First-principles data

With r2SCAN meta-GGA, we obtain for BaCaLi2P2 (space group P-3m1, no. 164) a me* of 0.49 m_0.
With AM05, we obtain for PtNiAgAl3 (space group P4mm, no. 99) (in the unit cell of PtNiCuAl3) a DOS near EF (about ±0.2 eV) of 0.278 states/eV per atom.
Calculations on HgCdZn2Te4 (space group P-4m2, no. 115) with DFT (PBEsol) yield a cell volume per atom of 31 Å³ per atom.
With DSH, we obtain for CsYSe2 (space group R3m, no. 160) (in the unit cell of CsScSe2) a calculated band-gap energy of 3.0 eV.
With r2SCAN meta-GGA, we obtain for In4BAs4Sb (space group R3m, no. 160) a ρ of 5.585 g/cc, an average nearest-neighbor distance of 2.493 angstrom, a lattice parameter along the a axis of 4.199 angstrom, a unit-cell parameter c of 52.06 angstrom and an avg. NN distance at the B site (4 neighbors) of 2.412 angstrom.
With DFT (PBEsol), we obtain for Sr3W2O9 (space group R-3m) a formation energy from the elements of -2.8 eV/atom.
With HSE06 hybrid DFT, we obtain for InGa3AsN3 (space group Pm, no. 6) a cell volume per atom of 15 Å³ per atom.
Calculations on Sc3CoNi2 (space group P4/mmm, no. 123) with BLYP yield a DOS near EF (about ±0.2 eV) of 0.635 states/eV per atom, a near-EF spin polarization of 3.95 % and a largest atomic spin magnetic moment of 0.584 μ_B.
With HSE06 hybrid DFT, we obtain for FeCoNi2 (space group P4/mmm, no. 123) (under biaxial strain of +2% in the (001) plane) a calculated band-gap energy of 0.0 eV.
Calculations on Sr2ZnSi3 (space group Cm, no. 8) (in the unit cell of Sr2ZnAl3) with r2SCAN meta-GGA yield a calculated band-gap energy of 0.0 eV.
Calculations on Pt2SiGe2 (space group Cm) with r2SCAN meta-GGA yield a DOS near EF (about ±0.2 eV) of 0.287 states/eV per atom.
With DFT-LDA, we obtain for Ge2S3Te (space group P3m1, no. 156) (remark: doubtful: it includes the strain energy of another functional's geometry) a formation energy from the elements of -0.2 eV/atom.